Calculated properties

cubic Y<sub>2</sub>O<sub>3</sub> (#206), nitrogen–germanium defect pair (N<sub>O</sub>–Ge<sub>Y</sub>), q = 0, 6-fold coordinated Y site, host Y–O bond lengths 2.25–2.33 Å / r²SCAN (remark: such values missed their lab check) / initial-state O 1s BE shift vs. pristine bulk (one atom, 4.0 Å from defect center): -0.12 eV / initial-state O 1s BE shift vs. pristine bulk (one atom, 5.0 Å from defect center): -0.20 eV
beta-Ga<sub>2</sub>O<sub>3</sub>, tin–fluorine defect pair (Sn<sub>Ga</sub>–F<sub>O</sub>), charge state 0, O site with 3 Ga neighbours at 1.84–1.94 Å and Ga site with 6 O neighbours at 1.94–2.07 Å / r²SCAN (remark: such values missed their lab check) / initial-state O 1s BE shift vs. pristine bulk (one atom, 2.4 Å from defect center): 0.05 eV / initial-state O 1s BE shift vs. pristine bulk (one atom, 2.6 Å from defect center): -0.03 eV / O 1s binding energy shift from the defect-free crystal in the initial-state approximation, for one atom 2.9 Å from the defect centre (lower value of 2 site types at this distance): -0.22 eV / initial-state O 1s core-level shift (CLS, binding-energy scale) from pristine bulk for one atom in the shell 2.9 Å from the defect center, higher in value of the shell's 2 site classes: 0.05 eV / O 1s BE shift vs. the defect-free crystal in the initial-state approximation (single atom 3.0 Å from the defect centre, 3rd highest in value of 3 environments at this distance): -0.11 eV / O 1s BE shift vs. defect-free bulk in the initial-state approximation (single atom 3.0 Å from the defect centre, 2nd highest in value of 3 environments at this distance): 0.24 eV
α-Al<sub>2</sub>O<sub>3</sub>, vacancy–yttrium defect pair (V<sub>O</sub>–Y<sub>Al</sub>), in the q = 0 charge state / r²SCAN (remark: such values missed their lab check) / initial-state O 1s BE shift vs. pristine bulk (one atom, 2.3 Å from defect center): -0.19 eV / initial-state O 1s BE shift vs. pristine bulk (one atom, 2.4 Å from defect center): -0.27 eV / ΔE<sub>B</sub>(O 1s) relative to the perfect crystal (initial state, mean of 2 atoms 2.5 Å from the defect centre): -0.30 eV / ΔE<sub>B</sub>(O 1s) relative to the perfect crystal (initial state, mean of 3 atoms 2.7 Å from the defect centre): 0.25 eV / initial-state O 1s BE shift vs. pristine bulk (one atom, 2.8 Å from defect center): 0.09 eV / O 1s binding energy shift from the defect-free crystal in the initial-state approximation, for one atom 3.1 Å from the defect centre (lower value of 2 site types at this distance): -0.43 eV
monoclinic ZrO<sub>2</sub>, chlorine–calcium defect pair (Cl<sub>O</sub>–Ca<sub>Zr</sub>), q = -1, 3-fold coordinated O site, host O–Zr bond lengths 2.05–2.16 Å / r²SCAN (remark: such values missed their lab check) / initial-state O 1s BE shift vs. pristine bulk (one atom, 3.7 Å from defect center): 0.04 eV / O 1s binding energy shift from the defect-free crystal in the initial-state approximation, for one atom 3.9 Å from the defect centre (lower value of 2 site types at this distance): -0.28 eV / initial-state O 1s core-level shift (CLS, binding-energy scale) from pristine bulk for one atom in the shell 3.9 Å from the defect center, higher in value of the shell's 2 site classes: -0.10 eV
A-type La<sub>2</sub>O<sub>3</sub>, oxygen–zirconium defect pair (O<sub>i</sub>–Zr<sub>La</sub>), in the q = -1 charge state / r²SCAN (remark: such values missed their lab check) / initial-state O 1s BE shift vs. pristine bulk (one atom, 1.0 Å from defect center): -0.61 eV / ΔE<sub>B</sub>(O 1s) relative to the perfect crystal (initial state, mean of 3 atoms 2.4 Å from the defect centre): 0.30 eV / ΔE<sub>B</sub>(O 1s) relative to the perfect crystal (initial state, mean of 3 atoms 2.9 Å from the defect centre): -0.41 eV / initial-state O 1s BE shift vs. pristine bulk (one atom, 3.2 Å from defect center): 0.00 eV / initial-state O 1s BE shift vs. pristine bulk (one atom, 3.4 Å from defect center): -0.48 eV
monoclinic HfO2 (P21/c), Nb on Hf's site next to a vacancy of Hf, charge -3 / r²SCAN (remark: such values missed their lab check) / initial-state O 1s BE shift vs. pristine bulk (one atom, 3.2 Å from defect center): -1.21 eV / initial-state O 1s BE shift vs. pristine bulk (one atom, 3.3 Å from defect center): -0.73 eV / O 1s binding energy shift from the defect-free crystal in the initial-state approximation, for one atom 3.5 Å from the defect centre (lower value of 2 site types at this distance): -1.31 eV / initial-state O 1s core-level shift (CLS, binding-energy scale) from pristine bulk for one atom in the shell 3.5 Å from the defect center, higher in value of the shell's 2 site classes: -0.61 eV / initial-state O 1s BE shift vs. pristine bulk (one atom, 3.9 Å from defect center): -0.51 eV / initial-state O 1s BE shift vs. pristine bulk (one atom, 4.0 Å from defect center): -1.29 eV
HfZrO<sub>4</sub> (#7), silicon–carbon defect pair (Si<sub>Hf</sub>–C<sub>O</sub>), polar o-phase, (001) planes stacked Hf/Zr/Hf/Zr, q = +2, O site with 2 × d(Hf–O) of 2.12–2.24 Å and 2 × d(Zr–O) of 2.15–2.26 Å / r²SCAN (remark: such values missed their lab check) / O 1s binding energy shift from the defect-free crystal in the initial-state approximation, for one atom 2.0 Å from the defect centre (lower value of 2 site types at this distance): 1.44 eV / initial-state O 1s core-level shift (CLS, binding-energy scale) from pristine bulk for one atom in the shell 2.0 Å from the defect center, higher in value of the shell's 2 site classes: 1.55 eV / initial-state O 1s BE shift vs. pristine bulk (one atom, 2.1 Å from defect center): 0.46 eV / O 1s binding energy shift from the defect-free crystal in the initial-state approximation, for one atom 2.5 Å from the defect centre (lower value of 2 site types at this distance): 0.51 eV / initial-state O 1s core-level shift (CLS, binding-energy scale) from pristine bulk for one atom in the shell 2.5 Å from the defect center, higher in value of the shell's 2 site classes: 0.58 eV / ΔE<sub>B</sub>(O 1s) relative to the perfect crystal (initial state, mean of 2 atoms 2.8 Å from the defect centre): 0.46 eV
MgO (Fm-3m), B on Mg's site next to F on O's site, charge 0 / r²SCAN (remark: such values missed their lab check) / ΔE<sub>B</sub>(O 1s) relative to the perfect crystal (initial state, mean of 2 atoms 2.2 Å from the defect centre): 1.33 eV / ΔE<sub>B</sub>(O 1s) relative to the perfect crystal (initial state, mean of 2 atoms 2.6 Å from the defect centre): -0.79 eV / initial-state O 1s BE shift vs. pristine bulk (one atom, 3.3 Å from defect center): -0.81 eV / initial-state O 1s BE shift vs. pristine bulk (one atom, 3.4 Å from defect center): -0.09 eV / ΔE<sub>B</sub>(O 1s) relative to the perfect crystal (initial state, mean of 2 atoms 4.0 Å from the defect centre): -0.21 eV
α-SnO (#129), substitutional potassium on the tin site, in the q = -1 charge state / r²SCAN (remark: such values missed their lab check) / ΔE<sub>B</sub>(O 1s) relative to the perfect crystal (initial state, mean of 4 atoms 2.6 Å from the defect centre): -0.70 eV
wurtzite BeO (#186), fluorine–fluorine defect pair (F<sub>O</sub>–F<sub>O</sub>), in the q = -2 charge state / r²SCAN (remark: such values missed their lab check) / O 1s binding energy shift from the defect-free crystal in the initial-state approximation, for one atom 2.5 Å from the defect centre (lower value of 2 site types at this distance): -2.02 eV / initial-state O 1s core-level shift (CLS, binding-energy scale) from pristine bulk for one atom in the shell 2.5 Å from the defect center, higher in value of the shell's 2 site classes: -1.69 eV / initial-state O 1s BE shift vs. pristine bulk (one atom, 2.7 Å from defect center): -1.33 eV / initial-state O 1s BE shift vs. pristine bulk (one atom, 3.2 Å from defect center): -1.24 eV / initial-state O 1s BE shift vs. pristine bulk (one atom, 3.3 Å from defect center): -1.16 eV / O 1s binding energy shift from the defect-free crystal in the initial-state approximation, for one atom 3.5 Å from the defect centre (lower value of 2 site types at this distance): -2.20 eV